Calculated properties

When BaZnBi2 (space group I4/mmm) is calculated with r2SCAN+rVV10, the net moment is 0.0 μB per atom. When HgCuSBr (space group Pmma) is calculated with r2SCAN+rVV10, the net moment is 0.0 μB per atom.